When Ba3BO3As in P6_3/mmc is calculated with DD-RSH-CAM with spin-orbit coupling, the calculated E_g^dir − E_g (DD-RSH-CAM) is 0.21 eV.

When a GaNd5Se4(130) slab in I4/m is calculated with DFT-r2SCAN, the r2SCAN-calculated energy of nondissociative adsorption of N2 is -0.39 eV.

We ran DFT (LDA) on Sn2CuCoSc2 in P3m1 and found that its heat of formation is -0.56 eV per atom.

When SbSi4Te5 in Immm is calculated with r2SCAN+rVV10, the magnetic moment per atom is 0.00 μ_B/atom.

When a NiNbB2(001) slab in Pnma is calculated with the study of adsorption in HSE06+D4 (starting from r2SCAN's structures), the ΔE_H* (HSE06+D4) is -1.09 eV.

We ran DFT-r2SCAN on Sn3Ni2Ca3 in Cmcm and found that its atomic volume is 23.2 A^3/atom.

When Sn6SiO8 in F-43m is calculated with derived from HSE06, and from the study of self-trapping (r2SCAN, with the carrier's self-interaction removed), with any spin-orbit correction, the calculated energy gap, corrected for any spin-orbit coupling, minus the depth of the self-trapped hole (STH) state measured from the VBM is 1.69 eV.

We ran DFT-HSE06 on CdErCsTe3 in Cmcm (remark: 4f levels left out) and found that its calculated smallest direct gap is 2.27 eV and its calculated band gap in the presence of spin-orbit coupling is 1.94 eV.

When CrLi4O4 in Cmcm is calculated with r2SCAN+U, the shear modulus is 47 GPa and the Young's modulus (Y) is 120 GPa.

When the (001) surface of Cu2MgO4 in I41/amd is calculated with the study of adsorption in HSE06 (starting from r2SCAN's structures), the energy of adsorption of OH from the Heyd–Scuseria–Ernzerhof (HSE06) functional is 1.88 eV.

We ran DFT-HSE06 on Cs3O4 in Fdd2 and found that its calculated band gap E_g is 0.29 eV.

When a 1T-PtS2(0001) slab in P-3m1 is calculated with r2SCAN+D4, the E_surf is 0.17 J/m^2.